First-principles data

GaN (P6₃mc, #186), Ga vacancy at the a-type threading edge dislocation, Burgers vector 1/3⟨11-20⟩, line along [0001], glide plane (1-100), core structure: 5/7 ring, one defect per 10.4 Å of line
functional: HSE06 on r2SCAN geometries
remark: not checked against measurements
lowest-formation-energy charge state in the dislocation core, EF − EV = 51% of Eg: 1 e
thermodynamically stable defect charge state in bulk, EF at 51% of the band gap above the VBM: -1 e
ε(+1/0) − E_VBM,bulk at the core: 1.78 eV
ε(0/-1) − E_VBM,bulk at the core: 2.33 eV
ε(+1/0) − E_VBM in the bulk: 0.71 eV
ε(0/-1) − E_VBM in the bulk: 1.47 eV

3C-SiC (F4̄3m, #216), Al substitutional on C (Al_C), q = +3, 2S = 2, relaxed to a structure like Al_i + adjacent vacancy
functional: r2SCAN + T-matrix
remark: not checked against measurements; the defect's scattering is probably a little low; a weak resonance can come from the cell's size; leaves out scattering by the defect's spin or reorientation
phonon frequency at the scattering resonance: 5.0 THz

gas-phase reaction As(NMe2)2 → As(NMe2) + NMe2
functional: a collision-limit estimate on ωB97M-V//PBE0-D3(BJ)
remark: not checked against measurements; spin-contaminated; a ground state's spin is unsure
log10 of the upper limit to the high-pressure-limit rate constant (s⁻¹) at 200 °C: -6.7
log10 of the upper limit to the high-pressure-limit rate constant (s⁻¹) at 300 °C: -2.2
log10 of the upper limit to the high-pressure-limit rate constant (s⁻¹) at 400 °C: 0.8

a-InGaZnO (In:Ga:Zn = 1:2:1), hydroxyl's O at interstitial H (charge +1)
functional: LAK with a full core hole on r2SCAN geometries
remark: such values missed their lab check; a learned potential made the glass; some sites include a lasting rearrangement of the glass
O K-edge absorption centroid (528–548 eV, 1 eV broadening, calibrated to the measured ZnO peak, maximum over 15 sites): 540.03 eV
site-to-site scatter of the normalized first moment of the O K-edge absorption spectrum (1σ, 15 sites): 0.28 eV
O K-edge onset shift relative to the same atom without the defect, averaged over 15 sites: 1.70 eV
defect-induced shift of the O K-edge XAS onset for the same atom (lowest of 15 sites): 0.89 eV
defect-induced shift of the O K-edge XAS onset for the same atom (highest of 15 sites): 2.54 eV
spread (1 s.d.) of the X-ray absorption onset shift at the oxygen K edge among 15 sites: 0.52 eV

amorphous SiO2 with 4.1 OH per nm², C atom (bonded to 3 H and Al) of intact adsorbed AlMeCl2, coverage 0.69 per nm²
functional: r2SCAN ΔSCF on r2SCAN+rVV10 geometries
remark: not checked against measurements; one small patch, and a learned potential made the glass; the surface is metastable, as it has a lower form
core-level C 1s binding-energy shift (relative to C bonded to 3 H and Al in gaseous AlMeCl2): -1.32 eV
initial-state part of the C 1s shift (relative to C bonded to 3 H and Al in gaseous AlMeCl2): -0.76 eV
final-state (screening) part of the C 1s shift (relative to C bonded to 3 H and Al in gaseous AlMeCl2): -0.56 eV

a 3-atom In cluster on Ru(0001), with a quarter layer of O in hcp hollows (2×2), lowest form found, unreacted with the surface
functional: RPBE
remark: the same calculation in r2SCAN+rVV10 missed its lab check; a cluster fell apart in this method; the heaped form may be barely stable, or a saddle
binding energy per atom relative to isolated adatoms (positive = bound): -0.01 eV
dissociation energy for loss of one atom as an isolated adatom: -0.02 eV
per-atom atomization energy of the supported cluster, to free atoms and the bare surface: 2.37 eV

melt-quenched amorphous InGaZnO₄ (quench rate 270 K/ps), Zn atom (bonded to 5 O at 1.95 to 2.13 Å), no defects, quench #6
functional: LAK on r2SCAN geometries
remark: such values missed their lab check; a learned potential made the glass
electric quadrupole interaction constant C_Q(⁶⁷Zn): 27.4 MHz

aqueous Ge(SiH₃)₂F-SiH₃ + HF₂⁻ reaction (Ge–Si cleavage, SiGe cluster model), reactants plus 3 explicit H2O, etchant conc. 1 M, direct non-adduct route
functional: LC-ωPBE-D3(BJ)/SMD//B3LYP-D4
remark: this method missed its lab check; ωB97M-V's barriers for Ge and SiGe are far above those from measured etch rates
activation free energy at 25 °C (largest rise from the reactants or any earlier minimum): 160.3 kJ/mol
common logarithm of the transition-state theory (TST) rate per bond per second in 1 molar etchant at 25 °C: -15.3

C2 adsorbate on the silicon-terminated (111) face of CoSi₂ already covered by 16.1 additional silicon atoms per square nanometer, cell cross-section 1.12 nm^2
functional: rev-vdW-DF2
nearest surface Si distance from adsorbate C: 1.86 angstrom
intramolecular C–C bond length of the adsorbed species: 1.25 angstrom

Ti₂N (P4₂/mnm, #136), O bound to the N vacancy, O adjacent to 6 Ti
functional: PBEsol on rescaled r2SCAN geometries
remark: not checked against measurements
Eb of interstitial O to the vacancy (no ZPE, Eb > 0 for attraction): 1.86 eV
energy released when the vacancy captures an interstitial O atom (positive if exothermic, with r²SCAN zero-point correction): 1.85 eV

Li₂MgIn (Fm3̄m, #225), crystal structure from r2SCAN
functional: r2SCAN + SOC
average Fermi velocity: 10.6 ×10⁵ m/s

HCO/ε-TaN(101̄1) (N-terminated surface)
functional: rev-vdW-DF2
net Bader charge of the adsorbate: -1.31 e
work-function difference between the surface with and without the adsorbate, one adsorbate per 1.12 nm²: -0.03 eV
maximum harmonic vibrational wavenumber of the adsorbate: 2976 1/cm

Ag/Cu(111) (single adatom, B step, triangular microfacet)
functional: transition-state theory on PBEsol with r2SCAN+rVV10's prefactor
remark: the same calculation in r2SCAN+rVV10 missed its lab check on barriers
hopping rate per path for step descent at 25 °C: 37000 s⁻¹
hopping rate per path for step descent at 100 °C: 1.2e+06 s⁻¹
hopping rate per path for step descent at 250 °C: 6.5e+07 s⁻¹
hopping rate per path for step descent at 400 °C: 5.9e+08 s⁻¹

aqueous conversion of [TiO(H2O)5]²⁺ (octahedral, singlet) to [Ti(OH)2(H2O)4]²⁺ (octahedral, singlet), liquid water as the balancing species
functional: PBE0-D3(BJ)/SMD//B3LYP-D4 with no outer waters
remark: not checked against measurements
Gibbs energy change under standard-state conditions at 25 °C: 5.5 kJ/mol

a-InGaZnO (In:Ga:Zn = 3:1:1), O atom (bonded to 2 In and 1 Zn; 2.14 Å from the defect) at interstitial H (charge +1; as a hydroxyl; nearest metals Ga at 2.5 Å, Zn at 2.6 Å, In at 2.7 Å, In at 2.9 Å and In at 3.1 Å)
functional: LAK on r2SCAN geometries
remark: such values missed their lab check; a learned potential made the glass
¹⁷O QCC (C_Q): 2.74 MHz

CH₃CH₂CH₂CH₃* dissociation to CH₃CH₂CH₂CH₂* + H* at the (111) surface of rhodium
functional: harmonic transition-state theory on rev-vdW-DF2
remark: this method missed its lab check on barriers
log10 of the forward rate constant in s⁻¹ at 200 °C: 6.8
log10 of the forward rate constant in s⁻¹ at 300 °C: 7.8
log10 of the forward rate constant in s⁻¹ at 400 °C: 8.5
log10 of the backward rate constant in site⁻¹ s⁻¹ at 300 °C and unit coverages: 8.0
log10 of the reactive sticking coefficient at 300 °C: -3.0